amorphous SiO₂ surface model (OH coverage = 4.1 nm⁻²), band of the Si-O stretch of O bonded to Hf and Si (one mode per cell) at the reacting site before the step O-H* + (O)2Hf(NEtMe)2* → (O)3Hf(NEtMe)* + HNEtMe (earlier: Hf(NEtMe)4 binds at O-H and loses NEtMe as HNEtMe, then the grafted group loses NEtMe as HNEtMe to another O-H), 1.5 nm² cell / r²SCAN+rVV10 (remark: not checked against measurements; one small patch, and a learned potential made the glass) / IR intensity per cell with the field normal to the surface: 1.5 km/mol